* Zn7S4Se3 [R3m], R3m order with 43% unlike pairs: GGA-PBEsol energy relative to the R3m order with 29% unlike pairs 0.082 meV/atom